The fluorine–vacancy pair moving on the oxygen sublattice in zircon (ZrSiO4) (path: the lowest for long-range travel, charge +1) was studied in r²SCAN (remark: a rival form or path lies close; not checked against measurements), where its migration barrier at a hydrostatic volumetric strain of -1.5% equals 4.117 eV, its migration barrier at a hydrostatic volumetric strain of +1.5% equals 4.059 eV, its hopping barrier for (001) biaxial strain of -2% equals 4.070 eV, its hopping barrier for (001) biaxial strain of +2% equals 3.952 eV, its diffusion barrier for the most favourable orientation under uniaxial [100] loading, strain -1% equals 4.070 eV and its diffusion barrier for the most favourable orientation under uniaxial [100] loading, strain +1% equals 4.035 eV.
An O atom (bonded to 2 In and 1 Ga; 3.07 Å from the defect) at an O vacancy (charge 0; the missing O was bonded to 2 In and 2 Zn; nearest metals In at 1.8 Å, In at 1.9 Å, Zn at 2.0 Å, Zn at 2.6 Å and Ga at 3.7 Å) in amorphous InGaZnO_x (In/Ga/Zn molar ratio 5/1/6) was studied in LAK on r2SCAN geometries (remark: such values missed their lab check; a learned potential made the glass), where its ¹⁷O quadrupolar coupling constant C_Q equals 4.29 MHz.
Within harmonic transition-state theory on r2SCAN+rVV10//rev-vdW-DF2, the reaction Al(acac)Cl* → AlCl* + acac* on Al/Cu-terminated η2-CuAl(001) (axes b < c < a) (acac: acetylacetonate) (remark: the same calculation in rev-vdW-DF2 missed its lab check on barriers) is found to have a log10 of the forward rate constant in s⁻¹ at 200 °C of -5.4, a log10 of the forward rate constant in s⁻¹ at 300 °C of -1.7, a log10 of the forward rate constant in s⁻¹ at 400 °C of 0.8 and a log10 of the reverse reaction rate per site in s⁻¹ at unit coverages and 300 °C of 8.2.
An In atom (with a share of the trapped electrons; neighbours O at 2.11, 2.17 and 2.20 Å; nearest metal In at 2.98 Å; 2.42 Å from the defect) at interstitial H (charge -1; as a hydroxyl; nearest metals Zn at 2.2 Å, In at 2.4 Å, In at 2.6 Å, In at 2.8 Å and Ga at 3.3 Å) in amorphous InGaZnO_x (In/Ga/Zn molar ratio 2/3/1) was studied in r2SCAN ΔSCF (remark: not checked against measurements; a learned potential made the glass; metals trap two of the electrons, and in HSE06 such forms are almost never as stable as charge +1; without the cell's charged background, about 0.2 eV higher per unit of positive charge), where its ΔE_B(In 3d) with respect to the pristine-film In average equals -0.26 eV.
Within r2SCAN molecular dynamics, the Ga knock-on in ordered In0.5Ga0.5As (CuAu-ordered zinc blende structure, bonded to 4 As, 144-atom cell at 0 K, kicked about 3° off [111], 5° from pointing at a bonded neighbour, on a line that passes 0.2 Å from the As atom 2.5 Å ahead, one trajectory after a recoil of 13.1 eV) is found to have a potential energy relative to the perfect crystal at 654.39 fs of 7.80 eV and a potential energy relative to the perfect crystal at 976.89 fs of 5.88 eV.
The band of the scissor of SiH2 bonded to Cl and Si (one mode per cell) at the reacting site after the step SiH2Cl2(g) → SiH2Cl* + Cl* (at two neighbouring top atoms (bare Si and bare Si)) on Si(111) covered with hydrogen except at the reacting site (1.2 nm² cell) was studied in rev-vdW-DF2 (remark: the product may have lower forms), where its wave number (harmonic) equals 894 cm-1.
Within G0W0@ωB97X-D3(BJ)//ωB97X-D3(BJ), gaseous F2 (name: fluorine) is found to have a binding energy of the occupied level numbered 1 from the HOMO, degenerate sets counted once of 15.8 eV and a binding energy of the occupied level numbered 2 from the HOMO, degenerate sets counted once of 19.6 eV.
the gas-phase abstraction TaH3Cp2 + NH2 → TaH2Cp2 + NH3 was studied in PW6B95-D3(BJ)//ωB97X-D3(BJ) (remark: the same calculation in ωB97M-V missed its lab check on transition metals' reaction enthalpies; strong spin-orbit coupling is left out), where its ΔH of reaction at 298 K equals -181.1 kJ/mol.
Within r2SCAN+rVV10//rev-vdW-DF2, decomposition of surface-bound Co(CO) to Co* and CO* on Si-terminated CoSi2 (111) (remark: the same calculation in rev-vdW-DF2 missed its lab check; the barrier may be too low, as DFT didn't follow the whole path) is found to have an energy barrier for the surface reaction from the adsorbed initial state of 1.36 eV.
Within RPBE//rev-vdW-DF2, SiH3N(CH3)2(ads) on Ti5Si3(0001) with Si/Ti termination (remark: the same calculation in rev-vdW-DF2 missed its lab check on binding energies; the program warned about an electronic state) is found to have a harmonic ΔG_ads at 200 °C, 10 Pa of -0.32 eV, a harmonic ΔG_ads at 300 °C, 10 Pa of -0.02 eV and a harmonic ΔG_ads at 400 °C, 10 Pa of 0.28 eV.
near-interfacial V_O defect with one S atom added, a-Al2O3 on a-InGaZnO4 (0.2 Å into the amorphous InGaZnO4 from interface 1) was studied in r²SCAN (remark: one site in one model; a metastable level in HSE06; the glass itself may hold the carrier; its depth differs with its charge; the same calculation in HSE06 missed its lab check), where its (+3/+2) charge transition level above the a-InGaZnO4 VBM equals 0.43 eV.
An O atom (bonded to 2 Si at 1.58 to 1.59 Å with an angle of 161°; 4.7 Å from the defect's centre; 4.9 Å into the amorphous SiO2 from the interface) at an O vacancy (charge 0; 2.0 Å into the amorphous SiO2 from the interface) in a stack of SiO2 on 4H-SiC(11-20) was studied in PBEsol ΔSCF on HSE06 geometries (remark: atoms' shifts narrowly missed their lab check; one small model of the interface), where its XPS binding-energy shift of O 1s from the same atom's defect-free value equals 0.02 eV, its ΔE_B^initial(O 1s) vs. the same atom without the defect equals 0.01 eV and its final-state term of ΔE_B(O 1s) relative to the same atom in the defect-free model equals 0.01 eV.